First-principles data

formula, symmetry, functional, result
ZrCoGa, P-62m, DFT-r2SCAN, 4d-projected local density of states at the Fermi level per eV per zirconium atom 0.54; 3d-projected local density of states at the Fermi level per eV per cobalt atom 0.48; 4s-projected local density of states at the Fermi level per eV per gallium atom 0.011; 4p-projected local density of states at the Fermi level per eV per gallium atom 0.29
CoCuAs, P4/nmm, r2SCAN+SOC, MAE per unit volume -0.46 MJ/m³; magnetocrystalline anisotropy (MCA) -0.11 meV per magnetic atom; spin part of the magnetisation 0.17 T